Calculated properties

- α-cristobalite SiO$_2$(101) surface with 4.9 single silanol groups/nm², reaction Si-O-H* + SiH(NMe2)3 → Si-O-SiH(NMe2)2* + HNMe2 (next cycle's ligand exchange; following O-H* + SiCl4 → O-SiCl3* + HCl and then O-SiCl3* + H2O → O-SiCl2(OH)* + HCl and then O-SiCl2(OH)* + H2O → O-SiCl(OH)2* + HCl and then O-SiCl(OH)2* + H2O → O-Si(OH)3* + HCl; the grafted Si is bonded to one O of the surface), A$_{cell}$ = 1.63 nm²: rev-vdW-DF2//r2SCAN+rVV10 (remark: not checked against measurements) energy of adsorption of the unreacted species (exothermic taken as negative) -1.10 eV, ΔE from infinitely separated reactants to infinitely separated products -0.90 eV, energy of reaction ΔE$_r$ at the most favourable site studied (reactants and products both separated) -1.11 eV, energy of the adsorbed products relative to the separated reactants, prior to desorption -1.16 eV, gaseous product desorption energy 0.27 eV
- β-Si3N4(0001) with 6.0 NH2 and 6.0 NH per nm², etch step (*N)2(*NH)HfF + HF(g) → (*N)2HfF2···*NH2 (HF adding across the Hf-N back bond (to *NH); Hf in place of the reacting Si atom; the site also has a dative bond to *NH), 1.50 nm² cell: rev-vdW-DF2//r2SCAN+rVV10 (remark: not checked against measurements) adsorption energy of the pre-reaction complex (negative if exothermic) -0.75 eV, product energy minus the sum of the isolated reactant energies -1.53 eV
- (110)-oriented germanium in which every top surface atom carries one H atom, etch step (*Ge)(*GeH)2GeH + N2O(g) → (*GeH)2GeH-O-*Ge + N2(g) (N2O inserting O into the Ge-Ge back bond), A$_{cell}$ = 1.36 nm²: RPBE//r2SCAN+rVV10 (remark: not checked against measurements) adsorption energy of the pre-reaction complex (negative if exothermic) 0.05 eV, relative energy of the separated products (separated reactants = 0) -1.97 eV, ΔE (separated reactants → adsorbed products) -1.92 eV, desorption energy of the gas-phase product -0.05 eV
- H-covered Si(111), reaction GeCl4(g) + H* → GeCl3* + HCl(g) (exchange with a surface group; the two bonds swap partners) at a surface Si atom, 1.15 nm² cell: rev-vdW-DF2//r2SCAN+rVV10 (remark: not checked against measurements) precursor-state adsorption energy before reaction (negative = bound) -0.29 eV, reaction energy after desorption of the gaseous product, relative to the separated reactants -0.25 eV, ΔE$_{rxn}$ from the separated reactants to the adsorbed products, prior to desorption -0.47 eV, product desorption energy 0.23 eV
- bare α-Al2O3(1-102), etch step COF2(g) → COF (on 1 Al and 1 O) + F (on 1 Al) (COF2 breaking its C-F bond), 1.22 nm² cell: HSE06-D3(BJ)//r2SCAN+rVV10 (remark: not checked against measurements) adsorption energy of the pre-reaction complex (negative if exothermic) -0.40 eV, product energy minus the sum of the isolated reactant energies -2.52 eV
- In$_2$O$_3$(111) (bixbyite, Ia-3, fluorinated surface, 3.4 F/nm²), ligand transfer F* + Zn(CH3)2 → CH3* + ZnF(CH3), which hands CH3 to a top In atom (originally bonded to 3 O and 3 F), 1.78 nm² slab cell: HSE06-D3(BJ)//r2SCAN+rVV10 (remark: not checked against measurements; the reagent may bind far more strongly at the surface's O) adsorption energy of the unreacted molecule (negative = exothermic) -0.93 eV
- bare amorphous HfO2, ligand transfer O* + BF3 → O-BF2* + F*, which hands F to a top Hf atom (originally bonded to 5 O), 1.19 nm² cell: RPBE//r2SCAN+rVV10 (remark: not checked against measurements; a ligand has nearly transferred in the adsorbed state; one patch of a glass that a learned potential made) adsorption energy of the unreacted molecule (negative = exothermic) -1.29 eV